DFT results

Task: estimate the hybrid DFT (HSE06) result for W substituting for Hf in monoclinic hafnium(IV) oxide (No. 14) (charge -1, spin 3/2, about C1 symmetry, nucleus: Hf with 7 O at 2.04 to 2.24 Å, 3.41 Å from the atom with the most spin) (remark: hardly checked against measurements for such a metal; the isotropic part lacks core polarization).
Answer: isotropic ¹⁷⁷Hf hyperfine coupling a 4.73 MHz and axial ¹⁷⁷Hf hyperfine coupling b (A∥ = a + 2b) 0.13 MHz

Task: estimate the DD-PBE0 on HSE06 geometries result for N on O's site next to a vacancy of O in HfSiO4 (I41/amd) (charge 0, spin 1/2, about Cs symmetry, nucleus: Hf with 7 O at 2.04 to 2.23 Å, 3.71 Å from the atom with the most spin) (remark: this charge is never the stable one; the isotropic part lacks core polarization).
Answer: isotropic ¹⁷⁷Hf hyperfine coupling a 45.8 MHz and axial ¹⁷⁷Hf hyperfine coupling b (A∥ = a + 2b) 5.94 MHz

Task: estimate the hybrid DFT (HSE06) result for a vacancy on the Hf sublattice in hafnium zirconate (HfZrO4) (No. 7) (polar orthorhombic phase, Hf and Zr in alternate (001) planes, charge -1, spin 1/2, about C1 symmetry, nucleus: Hf with 7 O at 2.08 to 2.29 Å, 2.98 Å from the atom with the most spin) (remark: the state is in doubt; the isotropic part lacks core polarization).
Answer: isotropic ¹⁷⁷Hf hyperfine coupling a 25.6 MHz and axial ¹⁷⁷Hf hyperfine coupling b (A∥ = a + 2b) 3.72 MHz